r2SCAN meta-GGA run on Li2Te2O5 (space group Pccn) finished: ΔEf = -1.54 eV/atom
r2SCAN meta-GGA run on GdPt₃B₂ (space group P6/mmm, #191) finished: ΔEf = -0.61 eV/atom
HSE06 hybrid DFT run on Ba3Hf2O7 (space group I4/mmm), no spin finished: ΔEf = -3.33 eV/atom
DFT (PBE) run on Cs4SrSn3Se9 (space group R3) finished: ΔEf = -0.98 eV/atom
rev-vdW-DF2 run on TaMoSe (space group P4/nmm) finished: ΔEf = -0.34 eV/atom
DFT (PBE) run on Bi₅Cu₄S₁₀ (space group C2/m, #12) finished: ΔEf = -0.29 eV/atom
HSEsol run on MgAl₂Se₄ (space group R3m, #160) finished: ΔEf = -1.00 eV/atom
r2SCAN meta-GGA run on MnMo2O4 (space group Ima2) finished: ΔEf = -1.87 eV/atom
r2SCAN meta-GGA run on K2MoO4 (space group P-3m1) finished: ΔEf = -2.25 eV/atom; vs experimental value: K2MoO4 (monoclinic, C2/m): formation enthalpy -1499 kJ/mol
r2SCAN meta-GGA run on FeNiBe₂Si (space group I4mm, #107) finished: ΔEf = -0.26 eV/atom
r2SCAN meta-GGA run on CaMo2O4 (space group I-4m2) finished: ΔEf = -2.20 eV/atom
r2SCAN meta-GGA run on BaPd₅Ge₃ (space group Cmcm, #63), treated as non-magnetic finished: ΔEf = -0.65 eV/atom